Simulation summary

According to HSE06 on r2SCAN geometries, an O atom (bonded to 2 In and 1 Zn; 2.87 Å from the defect) at an O vacancy holding two H (charge 0; as two H on metals; the missing O was bonded to 3 Ga; nearest metals Ga at 1.6 Å, Ga at 2.1 Å, Ga at 2.8 Å, Ga at 2.9 Å and Zn at 3.3 Å) in amorphous InGaZnO4 (cooled at 3 K/ps) (remark: such values missed their lab check; a learned potential made the glass; includes a lasting rearrangement of the glass) has a ¹⁷O C_Q of 4.88 MHz.